1. La4PdPSeS [P2/m]: r2SCAN meta-GGA theoretical density 6.046 g/cm^3, avg. NN distance r$_{NN}$ 2.984 Å, lattice parameter a 7.403 Å, b-axis lattice constant 4.238 Å, lattice parameter c 7.425 Å, conventional unit-cell parameter β 108.6 degrees
2. NiRu$_2$Mo [P4/mmm, no. 123], neutral molybdenum on the nickel site (Mo$_\text{Ni}$), 32-atom supercell, elemental reference states: mBEEF (remark: doubtful: it includes the strain energy of another functional's geometry) formation enthalpy 0.73 eV
3. Al$_4$GaInCdLa [P4mm, no. 99]: BEEF-vdW N(E) within ~0.4 eV of E$_F$ 0.407 states/eV per atom
4. Ir$_3$W [Pm$\bar{3}$m, no. 221], (111)-oriented surface, t$_{film}$ = 4.5 Å: MACE-MPA-0 (machine-learned potential) surface energy 2.44 J/m²
5. PdPt$_4$Zr [Cmcm, no. 63]: EAM (force field) (remark: without LO-TO splitting) maximum zone-center phonon frequency (no LO-TO splitting) 196 cm^-1
6. NaBaNb2O6 [Cmmm], neutral Nb interstitial, 30-atom cell: DFT (PBEsol) N(E) within ~0.4 eV of E$_F$ 0.257 states/eV per atom
7. BeCN2 [I-42d], (110) surface, 5.4 Å film: DFT-LDA E$_{vac}$ − E$_{VBM}$ 6.63 eV
8. Ga3Al2Sb5 [C2], (100) surface, 14.5 Å film: HSE06 hybrid DFT E$_{vac}$ − E$_{VBM}$ 5.14 eV